Computed values

According to r2SCAN meta-GGA, an isolated O solute atom in Tc3C2 (space group P63/mmc) has an enthalpy of solution of O substituting for C of -0.77 eV, a heat of solution of oxygen on the carbon sublattice at the solubility limit of 1.67 eV and a change in supercell volume on replacing one carbon atom with oxygen of 0.8 Å3.
According to r2SCAN meta-GGA, a dilute O solute in VMoC (space group P21/c) has an enthalpy of solution of O substituting for C of -2.08 eV, a heat of solution of oxygen on the carbon sublattice at the solubility limit of 1.75 eV and a change in supercell volume on replacing one carbon atom with oxygen of -0.6 Å3.